Calculated properties

| compound | space group | case | functional | remark | result |
|---|---|---|---|---|---|
| BaMgSi | Pnma | T = 600 K | r²SCAN | - | lattice contribution to the thermal conductivity 1.2 W/m-K; phonon thermal conductivity of the isotopically pure crystal 1.2 W/m-K; lattice thermal conductivity including grain-boundary scattering (100 nm grains) 0.98 W/m-K; lattice thermal diffusivity 0.80 mm²/s; constant-volume volumetric heat capacity ρc_v 1.46 MJ/(m³ K); heat-capacity-weighted phonon–phonon linewidth in per cent of frequency 5.3 |
| TaW | Imma | - | r²SCAN | without LO-TO splitting | maximum zone-center phonon frequency (no LO-TO splitting) 202 1/cm |